Computed values

At the hybrid DFT (HSE06) level, Ag2CdSSe3Sn (Cm, #8) shows a calculated Eg (direct) of 0.81 eV.